DFT results

Ccce AuSn4(001) on P63/mmc La(0001) by r2SCAN+rVV10 → work of separation 3.54 J m-2, minimum interfacial distance 3.17 angstrom, junction contact potential 1.02 eV
orthorhombic PtGe (011) on orthorhombic CaH$_2$ (001) by r2SCAN+rVV10 (remark: this method failed a lab check: work of separation) → work of separation 1.40 J m-2
trigonal Te (10-10) on orthorhombic InVO$_4$ (011), coincidence cell 2 by r2SCAN+rVV10 → work of separation 0.364 J m-2, minimum interfacial distance 2.67 angstrom, potential step due to the interface dipole -1.48 eV
scheelite-type ZrGeO$_4$ (112) on cubic SnTe (110), coincidence cell 2 by r2SCAN+rVV10 → work of separation 0.896 J m-2, minimum interfacial distance 2.12 angstrom, potential step due to the interface dipole 0.537 eV
rhombohedral SnSb$_2$Te$_4$ (0001) on trigonal La$_2$O$_3$ (0001) by r2SCAN+rVV10 → work of separation 0.323 J m-2, minimum interfacial distance 3.24 angstrom, potential step due to the interface dipole 0.0679 eV
orthorhombic BaSi$_2$O$_5$ (100) on cubic ZnSe (111)A by r2SCAN+rVV10 → work of separation 0.467 J m-2, minimum interfacial distance 2.04 angstrom, potential step due to the interface dipole -2.01 eV
SiC (110) [F-43m] on trigonal Ge$_2$Sb$_2$Te$_5$ (0001), coincidence cell 2 by r2SCAN+rVV10 → work of separation 0.571 J m-2, minimum interfacial distance 2.17 angstrom, potential step due to the interface dipole 0.583 eV
cubic La (100) on rhombohedral Al$_2$O$_3$ (11-23) by r2SCAN+rVV10 (remark: this method failed a lab check: work of separation) → work of separation 2.14 J m-2
tetragonal RbN$_3$ (101) on zircon-type ZrSiO$_4$ (110) by r2SCAN+rVV10 → work of separation 0.770 J m-2, minimum interfacial distance 2.34 angstrom, potential step due to the interface dipole -1.49 eV
hexagonal Li$_3$P (10-10) on hexagonal MoSe$_2$ (0001) by r2SCAN+rVV10 → work of separation 0.322 J m-2, minimum interfacial distance 2.64 angstrom, potential step due to the interface dipole -1.10 eV
rhombohedral Sb (0001) on triclinic CaGe$_2$O$_5$ (10-1) by r2SCAN+rVV10 (remark: this method failed a lab check: work of separation) → work of separation 0.435 J m-2
hexagonal Co (0001) on cubic ZrO$_2$ (111) by r2SCAN+rVV10 (remark: this method failed a lab check: work of separation) → work of separation 1.14 J m-2
cubic MgAu (110) on cubic MgAg (110) by r2SCAN+rVV10 → work of separation 2.20 J m-2, minimum interfacial distance 2.76 angstrom, junction contact potential 0.00783 eV
triclinic In$_4$Sn$_3$O$_{12}$ (001) on tetragonal CuGaS$_2$ (110) by r2SCAN+rVV10 → work of separation 1.13 J m-2, minimum interfacial distance 1.85 angstrom, potential step due to the interface dipole -0.214 eV
Pm-3n Nb3Pt(111) on P63/mmc Ru(0001) by r2SCAN+rVV10 → work of separation 4.88 J m-2, minimum interfacial distance 2.46 angstrom, junction contact potential -1.23 eV
AgMg (110) in contact with Ga-terminated Ti$_2$GaC (0001) by r2SCAN+rVV10 → work of separation 2.23 J m-2, interfacial work of adhesion (bounded above by 2γ of the metal) 2.18 J m-2, wetting angle 0 °, interlayer distance at the interface 2.20 angstrom
Pm-3m NdHg(110) on Pnma TiSi(001) by r2SCAN+rVV10 → work of separation 2.14 J m-2, minimum interfacial distance 2.73 angstrom, junction contact potential -0.544 eV
face-centered cubic Ag (111) on trigonal CdAs$_2$O$_6$ (10-10) by r2SCAN+rVV10 (remark: this method failed a lab check: work of separation) → work of separation 1.01 J m-2
P-3m1 MgBr2(0001) on F-43m GaAs(110), fit 3 by r2SCAN+rVV10 → work of separation 0.163 J m-2, minimum interfacial distance 3.59 angstrom, potential step due to the interface dipole -0.0806 eV
TiSi$_2$ (010) [Cmcm] on orthorhombic ZrSi (010) by r2SCAN+rVV10 → work of separation 2.98 J m-2, minimum interfacial distance 2.43 angstrom, junction contact potential -0.783 eV
monoclinic TaTe$_2$ (20-1) on TiO$_2$ (101) [P4$_2$/mnm] by r2SCAN+rVV10 (remark: this method failed a lab check: work of separation) → work of separation 0.312 J m-2
rock-salt MgO (100) on tetragonal SrS$_2$ (112) by r2SCAN+rVV10 → work of separation 0.658 J m-2, minimum interfacial distance 2.54 angstrom, potential step due to the interface dipole -0.581 eV
hexagonal WC (10-10) on rhombohedral SrCN$_2$ (01-12) by r2SCAN+rVV10 (remark: this method failed a lab check: work of separation) → work of separation 0.960 J m-2
hexagonal Pt$_2$B (0001) on rhombohedral MgCN$_2$ (11-20) by r2SCAN+rVV10 (remark: this method failed a lab check: work of separation) → work of separation 1.20 J m-2